Calculated properties

- 4H-SiC in #186, N_{C}–S_{C}, 4H, +1 charge state, two C sites coordinated by 4 Si (1.88–1.90 Å) and by 4 Si (1.89 Å) respectively: r²SCAN (remark: such values missed their lab check; the frozen core may make Si's shifts 10 to 20% too large) initial-state shift in Si 2p core-electron binding energy (ΔCEBE) from its perfect-crystal value, for a single atom 1.6 Å from the defect center 0.34 eV, initial-state Si 2p core-level shift (CLS) in binding energy vs. pristine bulk, mean over 2 atoms 2.4 Å from the defect centre 0.84 eV, initial-state Si 2p core-level shift (CLS) in binding energy vs. pristine bulk, mean over 2 atoms 2.6 Å from the defect centre 0.95 eV, initial-state shift in Si 2p core-electron binding energy (ΔCEBE) from its perfect-crystal value, for a single atom 3.2 Å from the defect center 0.52 eV, initial-state shift in Si 2p core-electron binding energy (ΔCEBE) from its perfect-crystal value, for a single atom 3.6 Å from the defect center 0.92 eV, initial-state shift in Si 2p core-electron binding energy (ΔCEBE) from its perfect-crystal value, for a single atom 4.4 Å from the defect center 0.28 eV